DFT (r2SCAN) run on Au8Ge5P11 (P1) finished: shear elastic modulus = 39 GPa, elastic modulus (E) = 103 GPa
r2SCAN+U run on t-barium tetrafluorostannate finished: shear elastic modulus = 17 GPa, elastic modulus (E) = 42 GPa
DFT (r2SCAN) run on VZn₂N₃ (#36) finished: shear elastic modulus = 67 GPa, elastic modulus (E) = 178 GPa
DFT (PBEsol) run on ScMn₄N₅ (#71) finished: shear elastic modulus = 133 GPa, elastic modulus (E) = 329 GPa